Computed values

Calculations on K₂NaCl₃ (No. 164) with HSE06 hybrid DFT yield a calculated smallest direct gap of 6.43 eV.
With r2SCAN meta-GGA, we obtain for Ti₁₀Ga₃Sb₃ (No. 42) a bulk modulus B of 126 GPa.
With r2SCAN meta-GGA, we obtain for a (112̄2)-oriented surface of Zr₅CuSn₃ (No. 193) a workfunction of 3.85 eV.
Calculations on ilmenite-type MgSnO3 (R-3) with r2SCAN meta-GGA yield a ρ of 5.62 g/cm3, a formation energy ΔE_cp relative to the most competing phases of 9 meV per atom and a cohesive energy (E_coh) of 5.01 eV per atom.